First-principles data

formula	system	method	remark	binding energy to a neighbouring Ta vacancy (positive if they attract) [eV]	barrier to hop into a neighbouring Ta vacancy [eV]	activation energy of the vacancy hop relative to Ta's own (barrier difference less binding) [eV]
substitutional Y on the Ta site in amorphous Ta₄₀W₃₅Si₂₅	sample mean, one value per site	r2SCAN meta-GGA	not checked against measurements; a learned potential made the glass; only 1 site gave a value; sites were chosen for an easy hop of the host's atom	1.12	0.29	-2.24